First-principles data

| Formula | System | Method | Remark | Lowest harmonic frequency in the band [cm-1] | Highest harmonic frequency in the band [cm-1] |
|---|---|---|---|---|---|
| amorphous SiO2 with 4.1 OH per nm² | band of the rock of CH3 bonded to N (mixed with the antisymmetric N-C stretch of CH3 bonded to N; the 4th highest in wavenumber of 4 such; 4 modes per cell) at the reacting site after the step O-H* + SiMe2(NMe2)2 → O-SiMe(NMe2)2* + CH4, 1.5 nm² cell | r²SCAN+rVV10 | such values missed their lab check in r2SCAN+rVV10; one small patch, and a learned potential made the glass; the product may have lower forms | 1062 | 1121 |